DFT results

| Crystal | Space group | Method | K_0 [GPa] |
|---|---|---|---|
| In2 Sc1 Te4 | R-3m | r2SCAN+rVV10 | 31 |
| ordered Mg0.75Cd0.25S | Pmn2_1 | DFT (r2SCAN) | 60 |
| ordered Sr0.5Ca0.5CO3 | Pmc2_1 | DFT (r2SCAN) | 77 |
| Ac1 Sn5 | Immm | DFT (r2SCAN) | 53 |
| MoBe4Cd3Sn8P16 | I-4 | DFT (r2SCAN) | 73 |
| WC-type HfS | - | DFT (r2SCAN) | 160 |
| Er8 Eu7 Te16 Ti1 | R-3m | r2SCAN+rVV10 | 55 |
| Li2 O3 Si1 | Cmc2_1 | DFT (r2SCAN) | 82 |
| Ga2 La1 | P6/mmm | DFT (r2SCAN) | 73 |
| In1 Pu2 | P6_3/mmc | DFT (r2SCAN) | 51 |
| Ca4 O5 Zn1 | R-3m | r2SCAN+rVV10 | 131 |
| O16 Sn7 Ti1 | Immm | DFT (r2SCAN) | 210 |
| Cu1 Ge1 Sc1 | P-62m | r2SCAN+rVV10 | 117 |
| La4Au | I4/m | DFT-PBEsol | 31 |
| Al18 Co1 Mn8 Ni9 | C2/m | DFT (r2SCAN) | 115 |
| Ir1 U1 | Cmcm | DFT (r2SCAN) | 147 |